clean W(110), reaction [C4H10O3P]H* + Hf(OtBu)4 → [C4H10O3P]Hf(OtBu)3* + tBuOH (Hf(OtBu)4 = tetrakis(tert-butoxo)hafnium) at a full inhibitor layer of butylphosphonic acid (bound by BuPO3H2 → PC4H10O3* + ½ H2; 5.4 per nm²), less one molecule per cell,, 1.48 nm² cell, gas at 10 Pa by transition-state theory on rev-vdW-DF2//r²SCAN+rVV10 (remark: not checked against measurements; a higher saddle may lie on the way; a product has no bond to the surface, and might desorb; an inhibitor lifts off the surface, over an unknown barrier; an unconfirmed saddle; the reference layer relaxed to a lower form; with estimated vibrations) -> log10 of the backward rate constant (s⁻¹) at 250 °C 4.2